DFT results

With PBE0, we obtain for tetragonal CrLi2F6 (P42/mnm) a band gap by PBE0 of 3.88 eV.
Calculations on orthorhombic KF·2H2O (Pmc21) with PBE0 yield a band gap by PBE0 of 8.05 eV.
With PBE0, we obtain for apatite-type Sr5P3O12Br a band gap by PBE0 of 7.43 eV.
With PBE0, we obtain for monoclinic cobalt silicofluoride (CoSiF6) (C2/m) a band gap by PBE0 of 6.06 eV.
Calculations on tetragonal Cd2Rb3F7 (I4/mmm) with PBE0 yield a band gap by PBE0 of 6.37 eV.
With PBE0, we obtain for wurtzite-stannite CZSiS a band gap by PBE0 of 3.41 eV. Experiment gives it a band gap of 3.25 eV (orthorhombic, wurtzite-derived).
Calculations on LuOF (P21/c) with PBE0 yield a band gap by PBE0 of 7.20 eV.
With PBE0, we obtain for cubic EuLiF3 (Pm-3m) a band gap by PBE0 of 4.28 eV.